| crystal | symmetry | case | functional | remark | result |
|---|---|---|---|---|---|
| c-In2O3 | - | substitutional Si impurity at the In site next to a substitutional Al impurity at the In site, charge +1, C1 symmetry, local vibrational mode: the 8th highest of 8 found about its light atoms, mostly of atoms other than the defect's Si and Al, in a phonon gap | r2SCAN meta-GGA | the structure may be metastable in r2SCAN; the defect has a further local mode, which wasn't calculated; may lie within the host's longitudinal optical band | modal KE fraction (O neighbour, 1.85 Å from defect Al) 0.14; modal KE fraction (O neighbour, 1.96 Å from defect Al) 0.11; modal KE fraction (O neighbour, 1.97 Å from defect Al) 0.09; fraction of the mode's kinetic energy localized on the defect's Al atom 0.06; modal KE fraction (O neighbour, 1.95 Å from defect Al) 0.06; modal KE fraction (O neighbour, 1.69 Å from defect Si) 0.04 |
| 2H-WSe2 | P63/mmc | Cl on Se's site next to O on Se's site, 2H polytype, at the measured lattice, charge 0, Cs symmetry, local vibrational mode: the highest of 4, mainly a stretch of W-O | r2SCAN meta-GGA | - | fraction of the mode's kinetic energy localized on the defect's O atom 0.95; fractional contribution to the mode kinetic energy from a W neighbour 2.03 Å away from the O of the defect 0.04; vibration angle of the defect's O atom with respect to the c-axis 73 ° |
| GaSb | - | H interstitial next to a substitutional Si impurity at the Sb site, charge 0, C3v symmetry, local vibrational mode: the 3rd highest of 4, 2-fold degenerate | r2SCAN meta-GGA | - | fraction of the mode's kinetic energy localized on the defect's Si atom 0.67; fraction of the mode's kinetic energy localized on the defect's H atom 0.13; kinetic energy fraction of the mode localised on the largest contributor of the 3 Ga neighbours at 2.42 Å from the defect Si 0.07; fraction of the mode's kinetic energy on a Ga atom 2.42 Å from the defect's Si atom (2nd largest fraction among 3 such atoms) 0.07; kinetic energy fraction of the mode localised on the 3rd largest contributor of the 3 Ga neighbours at 2.42 Å from the defect Si 0.07 |
| hexagonal La2O3 | P-3m1 | Al on La's site next to F on O's site, charge +1, at a 6-fold site of O, Cs symmetry, local vibrational mode: the 4th highest of 4, mainly a stretch of O-Al | r2SCAN meta-GGA | - | fraction of the mode's kinetic energy localized on the defect's Al atom 0.31; modal KE fraction (O neighbour, 1.81 Å from defect Al) 0.19; fraction of the mode's kinetic energy on an O atom 1.80 Å from the defect's Al (largest fraction among 3 such atoms) 0.13; fractional contribution to the mode's kinetic energy from the 2nd largest contributor of 3 oxygen atoms 1.80 Å from the defect's aluminum 0.10; kinetic energy distribution (KED) fraction for the 3rd most contributing of 3 O atoms located 1.80 Å from the defect Al 0.10; vibration angle of the defect's Al atom with respect to the c-axis 2 ° |
| GaN | - | substitutional Li impurity at the Ga site next to a substitutional Fe impurity at the Ga site, charge -2, Cs symmetry, local vibrational mode: the 3rd highest of 9, mainly a stretch of N-Li, in a phonon gap | r2SCAN meta-GGA | - | fraction of the mode's kinetic energy localized on the defect's Li atom 0.54; fraction of the mode's kinetic energy on an N atom 2.02 Å from the defect's Li (larger fraction of 2 such atoms) 0.27; fraction of the mode's kinetic energy on an N atom 2.02 Å from the defect's Li (smaller fraction of 2 such atoms) 0.06; vibration angle of the defect's Li atom with respect to the c-axis 81 ° |
| ordered Hf0.5Zr0.5O2 | Pc, monoclinic | substitutional Sc impurity at the Hf site next to a substitutional C impurity at the O site, polar orthorhombic phase, Hf and Zr in alternate (001) planes, charge +2, at a 3-fold site of O, C1 symmetry, local vibrational mode: the highest of 2, mainly a stretch of O-C | r2SCAN meta-GGA | - | fraction of the mode's kinetic energy localized on the defect's C atom 0.65; modal KE fraction (O neighbour, 1.36 Å from defect C) 0.32; modal KE fraction (O neighbour, 1.42 Å from defect C) 0.02 |
| β-Ga2O3 | C2/m, monoclinic | vacant O site next to a substitutional Be impurity at the Ga site, charge -1, at a 6-fold site of Ga and a 3-fold site of O, C1 but nearly Cs symmetry, local vibrational mode: the highest of 2 | r2SCAN meta-GGA | - | fraction of the mode's kinetic energy localized on the defect's Be atom 0.67; fraction of the mode's kinetic energy on an O atom 1.57 Å from the defect's Be (larger fraction of 2 such atoms) 0.14; fraction of the mode's kinetic energy on an O atom 1.57 Å from the defect's Be (smaller fraction of 2 such atoms) 0.13 |
| GaAs | - | Ga-on-As antisite defect next to a substitutional C impurity at the As site, charge +1, Cs symmetry, local vibrational mode: the 3rd highest of 3, mainly a stretch of Ga-C | r2SCAN meta-GGA | the structure may be metastable in r2SCAN; the ground state's spin is unsure | fraction of the mode's kinetic energy localized on the defect's C atom 0.94; fractional contribution to the mode kinetic energy from a Ga neighbour 2.06 Å away from the C of the defect 0.04; vibration angle of the defect's C atom from a ⟨111⟩ direction 9 ° |
| 4H-SiC | - | Si-on-C antisite defect next to a Si-on-C antisite defect, 4H polytype, charge 0, Cs symmetry, local vibrational mode: the 4th highest of 5, in a phonon gap | r2SCAN meta-GGA | - | fraction of the mode's kinetic energy localized on the defect's Si atom 0.21; mode kinetic energy fraction on the larger contributor of 2 nearby Si atoms 0.14; E_kin(atom)/E_kin(mode) for one Si at 2.15 Å from the defect Si 0.13; fraction of the mode's kinetic energy on one Si atom 2.14 Å from the defect Si (larger fraction of 2 such atoms) 0.09; squared amplitude of the normalized mass-weighted eigenvector on a nearby Si atom (smaller value of 2 such atoms) 0.09; fraction of the mode's kinetic energy on a Si atom 2.14 Å from the defect Si (smaller fraction of 2 such atoms) 0.07 |
| Ge | - | O interstitial next to a S substitutional, at the measured lattice, charge +1, Cs symmetry, local vibrational mode: the 3rd highest of 3 | r2SCAN meta-GGA | the cell may be too small | fraction of the mode's kinetic energy localized on the defect's S atom 0.75; fractional contribution to the mode kinetic energy from a Ge neighbour 2.36 Å away from the S of the defect 0.10; fractional contribution to the mode kinetic energy from a Ge neighbour 1.76 Å away from the O of the defect 0.03; fractional contribution to the mode kinetic energy from a Ge neighbour 1.80 Å away from the O of the defect 0.02; vibration angle of the defect's S atom from a ⟨110⟩ direction 6 ° |
| ZnO | - | substitutional Al impurity at the Zn site next to a substitutional Ag impurity at the Zn site, charge +1, C1 symmetry, local vibrational mode: the 3rd highest of 8 | r2SCAN meta-GGA | - | fraction of the mode's kinetic energy localized on the defect's Al atom 0.38; fraction of the mode's kinetic energy on an O atom 1.80 Å from the defect's Al (larger fraction of 2 such atoms) 0.30; fraction of the mode's kinetic energy on an O atom 1.80 Å from the defect's Al (smaller fraction of 2 such atoms) 0.24; vibration angle of the defect's Al atom with respect to the c-axis 31 ° |
| InP | - | P-on-In antisite defect next to a P-on-In antisite defect, charge -2, C1 symmetry, local vibrational mode: the 2nd highest of 10 found about its light atoms | r2SCAN meta-GGA | further local modes may be missing | KE(P)/KE(mode) for one of the defect's two P atoms 0.53; E_kin(atom)/E_kin(mode) for one P at 2.22 Å from the defect P 0.21; E_kin(atom)/E_kin(mode) for one P at 2.17 Å from the defect P 0.14; E_kin(atom)/E_kin(mode) for the other of the two P atoms in the defect 0.10; angular deviation from ⟨111⟩ of the motion of one atom of the defect's phosphorus pair 4 ° |